Calculated properties

When the reaction [C7H5O]* + Ru(EtCp)2 → EtCp* + [C7H5O]Ru(EtCp)* (Ru(EtCp)2 = bis(ethylcyclopentadienyl)ruthenium) at a full inhibitor layer of benzaldehyde (bound by benzaldehyde → C7H5O* + ½ H2; 2.5 per nm²), less one molecule per cell, on bare ruthenium(0001) (1.57 nm² cell) is calculated with r2SCAN+rVV10, the Ru–O distance of the forming or breaking bond in the activated complex is 2.07 angstrom, the minimum reacting Ru-C separation at the transition state among 6 is 2.34 angstrom and the longest reacting Ru–C distance at the TS (of 6) is 4.89 angstrom.